[r2SCAN+rVV10] KAgSnTe2 in Pnma: V/N = 31.2 Å3/atom
[DFT (r2SCAN)] Y2BiSb in R-3m: V/N = 30.7 Å3/atom
[r2SCAN+U] trigonal Mo2Cr4O9 in P-3c1: magnetization M = 0.00 Bohr magnetons per atom
[hybrid DFT (HSE06)] orthorhombic Rb4SrO4 in Cccm: V/N = 23.8 Å3/atom
[DFT (r2SCAN)] tetragonal MgSr2O2F2 in I4/mmm: E_form = -3.36 eV atom⁻¹
[DFT (r2SCAN)] V5S9 in C2/m: magnetization M = 0.50 Bohr magnetons per atom
[DFT (r2SCAN)] orthorhombic GaOs4Sc5 in Cmmm, (021) surface plane: surface energy σ = 1.83 J m-2
[DFT (r2SCAN)] orthorhombic Zr4GeN2 in Cmcm, (110) surface plane: surface energy σ = 1.88 J m-2